Computed values

GaAlBP3 (space group Cm); DFT (PBEsol); hole mass (harmonic mean over directions): 0.283 m_e; shear modulus (Hill average): 66.02 GPa; Young's modulus (Hill average): 163.5 GPa; Poisson's ratio (Hill average): 0.238; Vickers hardness (empirical estimate): 9.969 GPa
tetragonal CuGa4La2Pd3 (space group #115), [100] axis strained uniaxially by -2.4%; DFT (r2SCAN) (remark: doubtful); energy relative to the unstrained cell: 3.286 meV/atom